Hf3Si in P42/n, interstitial H by DFT (r2SCAN) => interstitial hydrogen binding energy 0.88 eV, relaxation volume of one H interstitial 1.8 Å^3, total magnetic moment of the cell with one extra H atom relative to the pristine cell 0.00 Bohr magnetons